First-principles data

Within r2SCAN, tetragonal Li3Pd4Pb (space group I4/mmm) is found to have an energy of formation of -0.44 eV/atom.
tetragonal BaAuSn3 (space group P4/nmm) was studied in r2SCAN, where its energy of formation equals -0.52 eV/atom.
Within r2SCAN, rhombohedral PbSnBi2 (space group R-3m) is found to have an energy of formation of 0.08 eV/atom.
orthorhombic RbKPdP2 (space group Cmcm) was studied in r2SCAN+rVV10, where its energy of formation equals -0.64 eV/atom.